At the r²SCAN+rVV10 level, MoCl₅ on the hydroxylated (111) surface of cubic bixbyite In₂O₃, 3.4 bridging OH nm⁻² (associative (non-dissociative) adsorption at 0.56 nm⁻²) (remark: partly dissociated, with a bond stretched by over 18%; at best metastable, as a reacted form is lower in r2SCAN+rVV10; a bond of the surface opens) shows a min. d(Cl–In), adsorbate Cl to surface In of 2.62 angstrom, a min. d(Mo–O), adsorbate Mo to surface O of 1.73 angstrom and a largest adsorption-induced change in Mo-Cl bond length of 0.465 angstrom.